[r²SCAN+rVV10] a shorted capacitor of polar (Pca21) ZrO2 (001) between W(110) electrodes, 8 cation planes thick, bcc W strained to fit the film, abrupt single-domain model, polarization counted from cubic fluorite, with 1 O added for each outermost cation at its top interface, polarized toward the top interface, at the interface that the polarization points away from (remark: not checked against measurements): film–electrode spacing, measured from the outermost cations to the first electrode plane = 2.78 angstrom, vertical buckling in the electrode's terminating layer at the interface = 0.23 angstrom, net Bader charge on the half of the electrode adjacent to the interface = 3.06 e/nm², mean O Bader charge (outermost O sites of the film) = -1.26 e, maximum vertical offset Δz of the film's O from its outermost cations (positive toward the electrode) = 1.38 angstrom
[r²SCAN+rVV10] shorted metal-ferroelectric-metal structure of Pca2_1 Hf₀.₅Zr₀.₅O₂(001) with Ti-terminated TiN(111) as top and bottom electrodes, 8 cation planes thick, ordered alloy, rock-salt TiN strained to fit the film, abrupt single-domain model, polarization counted from cubic fluorite, with Al in place of the metal of the electrode's first plane at its top interface, polarized toward the top interface, at the interface that the polarization points away from (remark: not checked against measurements; the film became distorted at an interface): film–electrode spacing, measured from the outermost cations to the first electrode plane = 2.76 angstrom, vertical buckling in the electrode's terminating layer at the interface = 0.17 angstrom, net Bader charge on the half of the electrode adjacent to the interface = 5.67 e/nm², mean O Bader charge (outermost O sites of the film) = -1.40 e, maximum vertical offset Δz of the film's O from its outermost cations (positive toward the electrode) = 1.69 angstrom
[r²SCAN+rVV10] shorted metal-ferroelectric-metal structure of Pca2_1 HfO₂(001) with Ti-terminated TiN(111) as top and bottom electrodes, 8 cation planes thick, rock-salt TiN strained to fit the film, abrupt single-domain model, polarization counted from cubic fluorite, with 1/2 F added for each outermost cation at its top interface, polarized away from the top interface, at the interface that the polarization points toward (remark: not checked against measurements): film–electrode spacing, measured from the outermost cations to the first electrode plane = 2.60 angstrom, vertical buckling in the electrode's terminating layer at the interface = 0.25 angstrom, net Bader charge on the half of the electrode adjacent to the interface = 4.03 e/nm², mean O Bader charge (outermost O sites of the film) = -1.34 e, maximum vertical offset Δz of the film's O from its outermost cations (positive toward the electrode) = 1.38 angstrom